Simulation summary

formula	space group	system	functional	remark	result	experimental value
KPrS2 (potassium praseodymium sulfide)	R-3m	-0.8% biaxial strain in the (0001) plane	DFT-PBEsol	-	lattice parameter a 4.090 Å; c lattice constant 21.90 Å; theoretical density 3.833 g/cm³; strain perpendicular to the (0001) plane 0.645 %	unstrained KPrS2 (α-NaFeO2 type, R-3m): a = 4.185, c = 21.75 Å (X-ray diffraction)
RbInAs	C2/m	-	TM	-	heat of formation -0.42 eV/atom	-
AgCuCoSn intermetallic	Pmmm	-	LAK	-	average volume per atom 15.9 Å³ per atom	-
SrCd2Au2Al2 intermetallic	R-3m	-	DFT-PBEsol	without LO-TO splitting	highest phonon wavenumber at q = 0 (without LO–TO splitting) 282 cm^-1	-
LaPdCuCd intermetallic	R3m	-	PET-OMat-S (machine-learned potential)	-	K_0 66 GPa	-
TaCuAl intermetallic	Imma	-	DFT-PBEsol	-	K_0 184 GPa	-
Na3CrH6	C2/m	-	HSEsol	-	total magnetic moment per atom 0.30 μ_B/atom	-
orthorhombic plumbous oxide	-	at 4 GPa	r2SCAN+rVV10	-	electron effective mass m* 0.27 m_e	-